Calculated properties

formula & system & method & average zirconium–oxygen bond length [Å] & average zirconium–nitrogen bond length [Å] & intermolecular d$_{min}$(H···H) [Å] & minimum intermolecular C–H distance [Å] & minimum intermolecular O–H distance [Å] \\
\hline
solid Zr(C9H16NO2)2(NEt2)2 (C9H16NO2 has SMILES COCCCN=C(C)C=C(C)[O-]) & molecular crystal in the C2/c structure, primitive cell of 2 formula units & rev-vdW-DF2 & 2.092 & 2.246 & 2.19 & 2.76 & 2.67 \\